DFT results

| compound | space group | system | theory | δ(Ir) relative to metallic Ir [mm/s] |
|---|---|---|---|---|
| MoMn4Ir | No. 216 | 193Ir Mössbauer spectrum | DFT-r2SCAN | 0.37 |
| NiIrO4 | No. 13 | 193Ir Mössbauer spectrum | DFT-r2SCAN | 0.45 |